Simulation summary

amorphous SiO2 slab bearing 4.1 OH per square nanometer of surface, loss peak (mostly the symmetric C-H stretch of CH2 bonded to two C) in the infrared difference spectrum (after less before, reacting groups only, field normal to the surface, 20 cm-1 line width) of the step O-H* + O-Ru(EtCp)* → (O)2Ru* + EtCpH (earlier: Ru(EtCp)(dmpd) binds at O-H and loses dmpd as Hdmpd; dmpd = 2,4-dimethylpentadienyl), 1.5 nm² cell by r²SCAN+rVV10 (remark: not checked against measurements; one small patch, and a learned potential made the glass; the product may have lower forms) => infrared intensity lost (per cell, as that of one line of the same height) 4.6 km/mol